Compound; Symmetry; Case; Functional; Result
CoSe; Fm-3m; -; GGA-PBEsol; "density of states N(E) averaged over approximately E_F ± 0.4 eV 1.407 states/eV per atom; max. Γ phonon freq. (computed cell) 191.9 cm^-1"
Sn2C; Fm-3m; -; MN15-L; "density of states N(E) averaged over approximately E_F ± 0.2 eV 0.296 states/eV per atom; avg. Fermi velocity v_F 6.996 10⁵ m/s"
Ca₃Ga₂O₆; I4/mmm; -1% uniaxial strain along [100]; GGA-PBEsol; "strong-absorption onset (α = 10 μm⁻¹) 4.393 eV; reflectivity R(λ = 589 nm) 13.34 %; real part of the complex refractive index at 589 nm 2.151; k at 589 nm 0.000; real part of the complex refractive index at 193 nm 2.641; k at 193 nm 0.818"
Cs₃SO₄F; I4/mcm; -; SevenNet-0 (machine-learned potential); mean atomic volume 22.3 Å³ per atom